[r2SCAN] R-3c α-Ga2O3 with 1.56% Ti_Ga (Ti concentration 6.5×10²⁰ cm⁻³), periodic array of neutral dopants, undoped r2SCAN lattice, site symmetry 1, no SOC (remark: not checked against measurements; another form is close in energy, and other methods may prefer it; one dopant per cell can't show mixed charge states; dopant states pin the Fermi level, so the carrier count is an estimate): free-electron density normalized to the dopant density (n/N_dop) = 0.12
[r2SCAN] InAlP2:Te (space group P-4m2) with Te substituting 1.56% of P, [Te_P] = 3.4×10²⁰ cm⁻³, ordered alloy supercell, periodic charge-neutral doping, pristine r2SCAN lattice constants, SOC not included (remark: not checked against measurements): free-electron density normalized to the dopant density (n/N_dop) = 1
[r2SCAN] Ga-site-doped InGaZnO4 (R3m, Ge/(Ge + Ga) = 4 at.%, N_Ge = 4.9×10²⁰ cm⁻³), Ga and Zn ordered into separate layers, periodic impurities in the neutral charge state, lattice vectors from r2SCAN before doping, SOC off (remark: not checked against measurements): free-electron density normalized to the dopant density (n/N_dop) = 1
[LAK on r²SCAN geometries] heavily doped GaSb (F-43m) with 3.12% substitution of Sb by S ([S] = 5.5×10²⁰ cm⁻³), periodically repeated neutral impurity, at the pure host's r2SCAN+rVV10 lattice constants, SOC not included (remark: not checked against measurements): free-electron density normalized to the dopant density (n/N_dop) = 1
[LAK on r²SCAN geometries] heavily doped InAs (F-43m) with 3.12% substitution of In by Hf ([Hf] = 5.6×10²⁰ cm⁻³), periodically repeated neutral impurity, at the pure host's r2SCAN+rVV10 lattice constants, SOC not included (remark: not checked against measurements; one dopant per cell can't show mixed charge states; dopant states pin the Fermi level, so the carrier count is an estimate): free-electron density normalized to the dopant density (n/N_dop) = 0.27
[LAK on r²SCAN geometries] heavily doped GaP (F-43m) with 3.12% substitution of Ga by Sn ([Sn] = 7.7×10²⁰ cm⁻³), periodically repeated neutral dopants, lattice constants fixed at the undoped r2SCAN values, no SOC (remark: not checked against measurements): free-electron density normalized to the dopant density (n/N_dop) = 1
[LAK on r²SCAN geometries] chlorine-doped Zn2SnO4 (P4122) with Cl substituting on 1.56% of O sites (7.7×10²⁰ cm⁻³), periodic array of neutral dopants, site beside 3 Zn and 1 Sn, at the undoped r2SCAN lattice, no spin-orbit coupling (remark: not checked against measurements): free-electron density normalized to the dopant density (n/N_dop) = 1
[r2SCAN] indium-doped Zn2SnO4 (P4122) with In substituting on 3.12% of Zn sites (7.7×10²⁰ cm⁻³), periodic neutral impurity centers of point group 2, first coordination shell of 6 O, pristine r2SCAN lattice vectors, non-SOC calculation (remark: not checked against measurements; another form is close in energy, and other methods may prefer it): free-electron density normalized to the dopant density (n/N_dop) = 1
[LAK on r²SCAN geometries] heavily doped InSb (F-43m) with 1.56% substitution of In by Si ([Si] = 2.3×10²⁰ cm⁻³), periodically repeated neutral impurity, at the pure host's r2SCAN+rVV10 lattice constants, SOC not included (remark: not checked against measurements): free-electron density normalized to the dopant density (n/N_dop) = 1
[TASK on r²SCAN geometries] cubic BN (F-43m) with O on 3.12% of the N sites (2.7×10²¹ cm⁻³), periodic array of neutral dopants, at the undoped r2SCAN lattice, no spin-orbit coupling (remark: not checked against measurements): free-electron density normalized to the dopant density (n/N_dop) = 1
[LAK on r²SCAN geometries] P-4m2 Si3Ge with 3.8×10²⁰ Bi atoms/cm³ occupying 1.04% of the Si positions, ordered alloy host, neutral periodic dopants, site surrounded by 2 Si and 2 Ge, undoped r2SCAN lattice kept, Wyckoff site symmetry mm2, no SOC (remark: not checked against measurements; another form is close in energy, and other methods may prefer it): free-electron density normalized to the dopant density (n/N_dop) = 1